Formula, Space group, Case, Theory, Remark, Result
amorphous InGaZnO4 of low density (5.24 g/cm³), -, "O atom (bonded to 1 In, 1 Ga and 1 Zn; to 2 In, 1 Ga and 1 Zn without the defect; 2.63 Å from the defect) at an O vacancy holding two H (charge +2; as one H on metal and a hydroxyl; the missing O was bonded to 2 In and 2 Zn; nearest metals Zn at 1.9 Å, Zn at 2.0 Å, In at 2.3 Å, In at 2.7 Å and Ga at 3.5 Å)", r²SCAN, such values missed their lab check; a learned potential made the glass, ¹⁷O QCC (C_Q) 3.88 MHz; EFG tensor asymmetry 0.76
non-crystalline SiO₂ with 4.1 surface OH groups per square nanometer, -, "tetrakis(dimethylamido)hafnium adsorbed on a full inhibitor layer of 1,2,4-triazole (bound by triazole + OH* → C2H2N3* + H2O; 3.4 per nm²), less one molecule per cell,, 1.45 nm² cell, gas at 10 Pa", transition-state theory on HSE06-D3(BJ)//r2SCAN+rVV10, not checked against measurements; one patch of a glass that a learned potential made; the slab has a lower form; with estimated vibrations, "log10(θ) at adsorption-desorption equilibrium for the intact molecule, 250 °C, reactions ignored -9.1"
Si at the (10-13)[1-210] symmetric tilt grain boundary in hcp Ru, -, "substituting for Ru, 4.5 solute atoms per nm²", LAK + Landauer transport, the same calculation in r2SCAN missed its lab check on pure metals' clean boundaries; may not be converged, change in specific resistance relative to the clean grain boundary 0.344 fΩ m²; ASR (area-specific resistance) 0.662 fΩ m²; mean electron reflectance 53.9 %; Landauer G/A 0.8143 ×10¹⁵ S/m²
monoclinic HfO₂, P2₁/c, "Ba atom occupying a Hf lattice site (Ba_Hf), net spin 1 μB at charge -1 and 0 μB at charge -2", r²SCAN, one charge is never the lowest (negative U); such values missed their lab check, "E(q = -1, Req of q = -2) − E(q = -1, Req of q = -1) 0.79 eV; Huang–Rhys factor in charge state -1, starting from the geometry of charge state -2 32; ħω_eff, charge state q = -1, along the -1/-2 configuration coordinate 18 meV; E(q = -2, Req of q = -1) − E(q = -2, Req of q = -2) 1.43 eV; Huang–Rhys factor in charge state -2, starting from the geometry of charge state -1 58; ħω_eff, charge state q = -2, along the -1/-2 configuration coordinate 21 meV"